First-principles data

With SevenNet-0 (machine-learned potential), we obtain for Mn2IrCo2CuAl2 (I222) an E_form of -0.37 eV per atom.